Crystal, System, Theory, Remark, Force pulling the NH3 back (at 13.3 fs) [eV/Å], Force pulling the NH3 back (at 29.8 fs) [eV/Å], Force pulling the NH3 back (at 52.3 fs) [eV/Å], Force pulling the NH3 back (at 79.3 fs) [eV/Å], Force pulling the NH3 back (at 112.3 fs) [eV/Å]
H-modified TiN(100) (8.4 H nm⁻² added to the bare surface), "recoil ejection of NH3 from the surface, kick along the outward normal to the group NH3 as a whole, which has 1 N-Ti bond to the surface and whose N lies 0.65 Å below the highest atom, 0.71 nm² cell at 0 K, one trajectory after a recoil of 1.492 eV", r2SCAN molecular dynamics, "may be off, as the trajectory didn't conserve energy well", 1.08, 0.74, 0.35, 0.15, 0.06